Task: estimate the DFT (r2SCAN) result for the (0001) facet of Mn₃Ge₂ in R-3m.
Answer: E_surf 1.34 J m⁻²

Task: estimate the r²SCAN+rVV10 result for the (001) surface of δ-Y2S3 in P21/m.
Answer: E_surf 0.76 J m⁻²

Task: estimate the G0W0@HSE06 result for Sr₃Al₃N₅ in P-1.
Answer: min. E_g^dir (G0W0, HSE06 start) 4.24 eV and smallest vertical gap relative to the band gap E_g, both from HSE06-based G₀W₀ 0.19 eV

Task: estimate the DFT (r2SCAN) result for Pd₅P in C2/m.
Answer: E_f -0.34 eV atom⁻¹